First-principles data

Task: estimate the VASP (PBE) result for Si(111) with 1/3 ML each of As, H and Sb under +0.5% strain.
Answer: E_graft -0.474 eV per site